Computed values

BaBiSe3 (space group P-1), neutral Se vacancy (V_Se) (4-fold site), supercell of 30 atoms / r²SCAN / average displacement of first-nearest-neighbor atoms away from the defect site: -1.164 Å / maximum displacement of a host atom from its unrelaxed position: 1.164 Å
CdZn2Se2Te (space group P3m1), neutral Cd vacancy (V_Cd), supercell of 24 atoms / r²SCAN / average displacement of first-nearest-neighbor atoms away from the defect site: -0.223 Å / maximum displacement of a host atom from its unrelaxed position: 0.236 Å